With AK13, we obtain for ordered Cd0.6Zn0.4Te [I-4m2] a mean electron mass of 0.17 m_e.
With WC, we obtain for ZnVBaF6 [P312] a mean electron mass of 0.65 m_e.
With LDA, we obtain for HfInNaF6 [P312] (remark: doubtful: it relaxed to a cell whose proportions differ from the given one's by over 8%) a mean electron mass of 0.69 m_e.
With PBEsol, we obtain for Na2KPO4 [I-42m] a mean electron mass of 0.48 m_e.
With r2SCAN, we obtain for Be2CsCl5 [C2] a mean electron mass of 0.49 m_e.
With PBEsol, we obtain for PbZn4SSe4 [R3m] a mean electron mass of 0.82 m_e.
With LAK, we obtain for Na2Mg2SbP [P4/nmm] (2 + 2 superlattice) a mean electron mass of 0.46 m_e.
With r2SCAN, we obtain for MgCaLi2Br5Cl [P1] a mean electron mass of 0.36 m_e.
With r2SCAN, we obtain for ScLiK2I6 [I4/m] (remark: doubtful) a mean electron mass of 2.14 m_e.
Calculations on Zn3Cd2MgTe6 [P3m1] with PBEsol+D3(BJ) yield a mean electron mass of 0.09 m_e.
Calculations on TiIrP [F-43m] with WC yield a mean electron mass of 0.55 m_e.
Calculations on H5NBr2 [Imm2] with r2SCAN+D3(BJ) yield a mean electron mass of 0.38 m_e.
With r2SCAN+SOC, we obtain for Mg2Pb3S4Se [R3m] a mean electron mass of 0.89 m_e.
With r2SCAN+rVV10, we obtain for Mo2O2Br7Cl [P1] a mean electron mass of 0.90 m_e.
Calculations on Cd4HgSeTe4 [Imm2] with r2SCAN yield a mean electron mass of 0.06 m_e.
Calculations on HgAsP [R3m] with r2SCAN-L yield a mean electron mass of 0.26 m_e.